Calculated properties

Compound  Space group  System  Theory  Remark  Surface energy [J/m²]
Ru3B(110) slab  Cmcm  10.6 Å film  HSE06  doubtful: it includes the strain energy of another functional's geometry  3.7
CaRu2GeAs(100) slab  I4mm  6.3 Å film  r2SCAN+rVV10  doubtful: it includes the strain energy of another functional's geometry  1.9
In2Ga3As3Sb2(100) slab  Imm2  6.3 Å film  HSE06  doubtful: it includes the strain energy of another functional's geometry  0.5
Pt2Au(0001) slab  P-3m1  20.9 Å film  HSE06  doubtful: it includes the strain energy of another functional's geometry  1.4
RhPdBi4(101) slab  P4/mmm  3.9 Å film  PBEsol  -  0.6
Hf3Pt2PdZnIn2(010) slab  Amm2  19.3 Å film  OFR2  doubtful: it includes the strain energy of another functional's geometry  1.8
KAuTe2(100) slab  P4/mbm  4.0 Å film  HSE06  -  0.1
NbPtGe(010) slab  Pnma  5.9 Å film  r²SCAN  -  2.0
IST (In3SbTe2)  Immm  (100) surface plane, 8.6 Å film  LDA  doubtful: it includes the strain energy of another functional's geometry  0.5
AuCu5(100) slab  Cmmm  11.0 Å film  mBEEF  doubtful: it includes the strain energy of another functional's geometry  1.3
Hf2NiSi2  C2/m  (010) surface, 7.7 Å film  r2SCAN+rVV10  -  2.8
La6RhCo2(11-20) slab  P-31m  13.9 Å film  HSE06  doubtful: it includes the strain energy of another functional's geometry  0.9
Ti2CuH2(100) slab  I4/mmm  6.2 Å film  OFR2  doubtful: it includes the strain energy of another functional's geometry  1.9
CdGeN2  I-42d  (110) surface, 8.6 Å film  HSE06  -  1.6
CsSnBi(10-10) slab  P6_3mc  15.8 Å film  PET-MAD-S 1.6 (machine-learned potential)  -  0.4
Pt2GeSn(100) slab  Pmmn  4.0 Å film  LDA  doubtful: it includes the strain energy of another functional's geometry  1.1